DFT results

compound; case; theory; remark; result
pristine Ru(0001); ordered monolayer of the carboxylic acid C7H6O2 (R-COOH → RCOO* + ½ H2, R = phenyl), grafting density 3.97 molecules/nm², 2 per simulation cell; rev-vdW-DF2; not checked against measurements; "SAM formation energy per molecule vs the unfunctionalized surface and gas-phase precursor (negative if exothermic) -1.73 eV; SAM formation energy per area vs the unfunctionalized surface and gas-phase precursor (favorable when negative) -6.9 eV/nm²; substrate workfunction (WF) before SAM deposition 5.34 eV"
unmodified ZrO2(-111) in the monoclinic phase; ordered monolayer of the thiol C2H6S (R-SH → RS* + H*, R = ethyl, H* on a surface anion), grafting density 4.51 molecules/nm², 2 per simulation cell; optB88-vdW on rev-vdW-DF2 geometries; "not checked against measurements; protons moved, so the layer isn't quite the equation's product"; SAM formation energy per molecule vs the unfunctionalized surface and gas-phase precursor (negative if exothermic) -1.31 eV
bare TiN(100); ordered monolayer of the thiol C10H5F17S (R-SH → RS* + ½ H2, R = 1H,1H,2H,2H-perfluorodecyl), 3.2 molecules per nm², 2 per cell; rev-vdW-DF2; not checked against measurements; "SAM formation energy per molecule vs the unfunctionalized surface and gas-phase precursor (negative if exothermic) -1.90 eV; SAM formation energy per area vs the unfunctionalized surface and gas-phase precursor (favorable when negative) -6.1 eV/nm²; substrate workfunction (WF) before SAM deposition 3.18 eV"
pristine Cu(111); ordered monolayer of the thiol C2H6S (R-SH → RS* + ½ H2, R = ethyl), grafting density 3.64 molecules/nm², 1 per simulation cell; rev-vdW-DF2; "not checked against measurements; without the metal adatoms that real thiolates bind"; "SAM formation energy per molecule vs the unfunctionalized surface and gas-phase precursor (negative if exothermic) -1.18 eV; SAM formation energy per area vs the unfunctionalized surface and gas-phase precursor (favorable when negative) -4.3 eV/nm²"
unmodified HfO2(001) in the monoclinic phase; ordered monolayer of the carboxylic acid C7H6O2 (R-COOH → RCOO* + H*, R = phenyl, H* on a surface anion), grafting density 3.79 molecules/nm², 2 per simulation cell; BEEF-vdW on rev-vdW-DF2 geometries; "not checked against measurements; includes a rearrangement of the surface"; SAM formation energy per molecule vs the unfunctionalized surface and gas-phase precursor (negative if exothermic) -1.97 eV
unmodified WO3(001) in the monoclinic phase; ordered monolayer of the phosphonic acid C6H7O3P (R-PO(OH)2 → RPO3H* + H*, R = phenyl, H* on a surface anion), grafting density 1.84 molecules/nm², 1 per simulation cell; r2SCAN+rVV10 on rev-vdW-DF2 geometries; "not checked against measurements; protons moved, so the layer isn't quite the equation's product"; SAM formation energy per molecule vs the unfunctionalized surface and gas-phase precursor (negative if exothermic) -2.36 eV
(2×1) phase of H on Si(100) with all dimers doubly occupied (one H per dimer atom); ordered monolayer of the alkene C6H12 (Si-H* + R-CH=CH2 → Si-CH2CH2R*, R = butyl), grafting density 3.38 molecules/nm², 2 per simulation cell; BEEF-vdW on rev-vdW-DF2 geometries; not checked against measurements; SAM formation energy per molecule vs the unfunctionalized surface and gas-phase precursor (negative if exothermic) -1.37 eV
pristine Mo(110); ordered monolayer of the alkyne C20H38 (R-C≡CH → RCC* + ½ H2, R = octadecyl), grafting density 4.77 molecules/nm², 1 per simulation cell; rev-vdW-DF2; not checked against measurements; "SAM formation energy per molecule vs the unfunctionalized surface and gas-phase precursor (negative if exothermic) -4.83 eV; SAM formation energy per area vs the unfunctionalized surface and gas-phase precursor (favorable when negative) -23.0 eV/nm²; substrate workfunction (WF) before SAM deposition 4.82 eV"
pristine Ag(111); ordered monolayer of the carboxylic acid C13H26O2 (R-COOH → RCOO* + ½ H2, R = dodecyl), grafting density 4.63 molecules/nm², 1 per simulation cell; optB88-vdW on rev-vdW-DF2 geometries; not checked against measurements; SAM formation energy per molecule vs the unfunctionalized surface and gas-phase precursor (negative if exothermic) -1.67 eV
pristine Au(111); ordered monolayer of the thiol C11H25NS (R-SH → RS* + ½ H2, R = 11-aminoundecyl), grafting density 4.58 molecules/nm², 1 per simulation cell; r2SCAN+rVV10 on rev-vdW-DF2 geometries; "not checked against measurements; without the metal adatoms that real thiolates bind; without the herringbone reconstruction"; SAM formation energy per molecule vs the unfunctionalized surface and gas-phase precursor (negative if exothermic) -1.62 eV
β-Si3N4(0001) with 6.0 OH and 6.0 NH per nm²; ordered monolayer of the aminosilane C16H37NSi (O-H* + R-SiMe2(NMe2) → O-SiMe2R* + HNMe2, R = dodecyl), 2 molecules per nm², 1 per cell; optB88-vdW on rev-vdW-DF2 geometries; not checked against measurements; SAM formation energy per molecule vs the unfunctionalized surface and gas-phase precursor (negative if exothermic) -2.12 eV
bare Co(0001); ordered monolayer of the alcohol C8H18O (R-OH → RO* + ½ H2, R = octyl), 5.44 molecules per nm², 2 per cell; optB88-vdW on rev-vdW-DF2 geometries; not checked against measurements; SAM formation energy per molecule vs the unfunctionalized surface and gas-phase precursor (negative if exothermic) -1.54 eV
bare W(110); ordered monolayer of the amine C12H27N (R-NH2 → RNH2*, R = dodecyl), 3.54 molecules per nm², 1 per cell; BEEF-vdW on rev-vdW-DF2 geometries; not checked against measurements; "SAM formation energy per molecule vs the unfunctionalized surface and gas-phase precursor (negative if exothermic) -1.57 eV; substrate workfunction (WF) before SAM deposition 5.06 eV"
clean Cu2O(111) surface; ordered monolayer of the sulfonic acid C6H6O3S (R-SO3H → RSO3* + H*, R = phenyl, H* on a surface anion), grafting density 3.23 molecules/nm², 1 per simulation cell; rev-vdW-DF2; "not checked against measurements; a non-stoichiometric surface may be more stable; includes a rearrangement of the surface"; "SAM formation energy per molecule vs the unfunctionalized surface and gas-phase precursor (negative if exothermic) -2.30 eV; SAM formation energy per area vs the unfunctionalized surface and gas-phase precursor (favorable when negative) -7.4 eV/nm²"
TiO2 (anatase, (101) surface, no adsorbates); ordered monolayer of the thiol C10H5F17S (R-SH → RS* + H*, R = 1H,1H,2H,2H-perfluorodecyl, H* on a surface anion), grafting density 2.58 molecules/nm², 1 per simulation cell; optB88-vdW on rev-vdW-DF2 geometries; "not checked against measurements; protons moved, so the layer isn't quite the equation's product"; SAM formation energy per molecule vs the unfunctionalized surface and gas-phase precursor (negative if exothermic) -2.07 eV
pristine Pt(111); ordered monolayer of the thiol C8H18S (R-SH → RS* + ½ H2, R = octyl), grafting density 3.75 molecules/nm², 1 per simulation cell; rev-vdW-DF2; not checked against measurements; "SAM formation energy per molecule vs the unfunctionalized surface and gas-phase precursor (negative if exothermic) -2.22 eV; SAM formation energy per area vs the unfunctionalized surface and gas-phase precursor (favorable when negative) -8.3 eV/nm²; substrate workfunction (WF) before SAM deposition 5.97 eV"